| Compound | System | Theory | Remark | Distance between Mg and its nearest neighbor O in the +3 charge state [angstrom] | Distance of the Mg atom from the lattice site, charge +3 [angstrom] |
|---|---|---|---|---|---|
| cubic Sc2O3 | substitutional Mg impurity at the Sc site (Mg_Sc), at the 24d position, 6 × O at ⟨d⟩ = 2.12 Å | HSE06 hybrid DFT | this charge state isn't settled | 2.02 | 0.20 |